DFT results

| crystal | system | method | remark | result |
|---|---|---|---|---|
| α-phase Ga<sub>2</sub>O<sub>3</sub> (space group R-3c) with 2.08% of the O atoms replaced by F (1.3×10²¹ cm⁻³) | non-SOC calculation, ordered array of neutral impurities, host at its undoped r2SCAN lattice constants | LAK on r2SCAN geometries | not checked against measurements | E<sub>V</sub>(doped) − E<sub>V</sub>(undoped) with the host cores aligned -0.041 eV; VBM spectral weight 95 %; F contribution to the valence band maximum 0.1 %; doping-induced conduction band edge shift (aligned at the host cores) -0.107 eV; spectral weight retained by the conduction band edge 99 %; proportion of the CBM wavefunction residing on F 0.5 % |
| 2H-MoS2 (P63/mmc) with N on 2.08% of the S sites (7.7×10²⁰ cm⁻³) | bulk layered crystal, periodic array of neutral dopants, at the undoped r2SCAN+rVV10 lattice, no spin-orbit coupling | r2SCAN on r2SCAN+rVV10 geometries | not checked against measurements | E<sub>V</sub>(doped) − E<sub>V</sub>(undoped) with the host cores aligned 0.162 eV; VBM spectral weight 80 %; N contribution to the valence band maximum 5.1 %; doping-induced conduction band edge shift (aligned at the host cores) 0.059 eV; spectral weight retained by the conduction band edge 94 %; proportion of the CBM wavefunction residing on N 0.3 % |
| bulk AlN (P63mc) in which selenium occupies 6.25% of the nitrogen positions (impurity density 3.0×10²¹ cm⁻³) | non-SOC calculation, ordered array of neutral impurities, host at its undoped r2SCAN lattice constants | r²SCAN | not checked against measurements; the structure may be peculiar to so small a cell | E<sub>V</sub>(doped) − E<sub>V</sub>(undoped) with the host cores aligned 0.056 eV; VBM spectral weight 89 %; Se contribution to the valence band maximum 11 %; energy of the minority-spin valence band edge relative to the majority-spin edge 0.024 eV |
| rutile GeO<sub>2</sub> (P42/mnm) with Ta/(Ta+Ge) = 4.17% (1.5×10²¹ cm⁻³) | non-SOC calculation, ordered array of neutral impurities, host at its undoped r2SCAN lattice constants | TASK on r2SCAN geometries | not checked against measurements | E<sub>V</sub>(doped) − E<sub>V</sub>(undoped) with the host cores aligned -0.023 eV; VBM spectral weight 99 %; Ta contribution to the valence band maximum 0.1 %; energy of the minority-spin valence band edge relative to the majority-spin edge -0.004 eV; doping-induced conduction band edge shift (aligned at the host cores) 0.193 eV; spectral weight retained by the conduction band edge 87 % |